| Formula | Case | Method | Remark | Bader partial charge on the reacting O atom in the transition-state structure [e] | Bader partial charge on the reacting Si atom in the transition-state structure [e] | Bader partial charge on the reacting Mo atom in the transition-state structure [e] | Bader partial charge on the reacting Cl atom in the transition-state structure [e] |
|---|---|---|---|---|---|---|---|
| surface-hydroxylated (-111)-oriented monoclinic HfO$_2$ carrying 2.3 terminally bound and 2.3 bridged OH per nm² | reaction O-[C3H9Si]* + MoCl5 → O-MoCl4* + [C3H9Si]Cl at a full inhibitor layer of (dimethylamino)trimethylsilane (bound by SiMe3(NMe2) + H* → SiC3H9* + C2H7N; 3.1 per nm²), less one molecule per cell,, slab cell with a surface area of 1.31 nm² | r2SCAN+rVV10 | other bonds change too; the reference layer relaxed to a lower form | -1.11 | 2.96 | 2.26 | -0.60 |